| crystal | symmetry | method | lowest optical phonon at the zone centre (negative if imaginary) [cm⁻¹] |
|---|---|---|---|
| Sr5Ca2 | C2/c | PET-OMAD-S (machine-learned potential) | 41.97 |
| Rb2IrO2F4 | C2/m | GGA-PBEsol | 60.63 |